- monoclinic cobalt monogermanide(100) slab, 5.6 Å thick layer: PBEsol density of states within about 0.2 eV of the Fermi energy 0.797 states/eV per atom
- CoNiSi4(11-20) slab (space group R-3m, no. 166), 5.7 Å thick layer: PBE density of states within about 0.2 eV of the Fermi energy 0.580 states/eV per atom
- TaSnS2Se2 (space group Pm, no. 6), free-standing 2D crystal, 2 layers thick: r2SCAN+SOC vacuum work function 5.51 eV
- PtNi3Ge2Si2 (space group Pm, no. 6), Pt_i^{0}, 32-atom host supercell, chemical potentials taken from the elemental phases: PBE E_form 0.40 eV
- In3Ga2As3Sb2(11-20) slab (space group R3m, no. 160), 6.6 Å thick layer: PET-OMat-S+D3(BJ) (machine-learned potential) surface formation energy 0.62 J m⁻²
- TaWCo4 (space group P-6m2, no. 187): EAM (force field) G_H 68.90 GPa, aggregate Young's modulus Y (VRH) 186.1 GPa, C11 313.0 GPa, C12 158.3 GPa, C13 150.7 GPa, C33 319.0 GPa
- Ge3Si5 (space group Cm, no. 8): PBE formation energy from the elements 0.11 eV/atom
- BiAs3SeTe5 (space group Cm, no. 8): PET-MAD-S 1.6+D3(BJ) (machine-learned potential) V/N 29.5 Å3/atom
- SnSi4C5 (space group R3m, no. 160), Va_C^{0} (site 5 of 5), 40-atom host supercell, chemical potentials taken from the elemental phases: PBE (remark: doubtful: it includes the strain energy of another functional's geometry) E_form 3.48 eV
- CoNiSi2 (space group P21), (100) surface, 8.8 Å film: PBE density of states within about 0.2 eV of the Fermi energy 0.564 states/eV per atom
- InGa2ScN4(11-20) slab (space group P3m1, no. 156), 8.4 Å thick layer: LDA E_vac − E_CBM 3.71 eV
- LiH (space group Fm-3m): r2SCAN (remark: doubtful) unit-cell edge length a 3.988 angstrom [lab value: a = 4.085 Å (rock salt, X-ray diffraction)]
- SnSiO4 (space group P21/c, no. 14): MACE-MPA-0 (machine-learned potential) V/N 10.1 Å3/atom
- FePtNi (space group P3m1, no. 156): PBEsol density of states within about 0.2 eV of the Fermi energy 0.862 states/eV per atom, mean Fermi velocity ⟨v_F⟩ 4.022 10⁵ m/s, spin polarization near E_F -57.74 %, G_H 99.73 GPa, aggregate Young's modulus Y (VRH) 261.4 GPa, C11 399.0 GPa
- lead fluoride, thin film exposing the (001) face, thickness ≈ 8 Å, Cd substituted for the outermost Pb: HSE06 theoretical minimum direct band gap 5.629 eV
- SnGeSi(100) slab (space group Ima2, no. 46), H-capped slab of thickness 8.2 Å: PBE E_vac − E_CBM 3.56 eV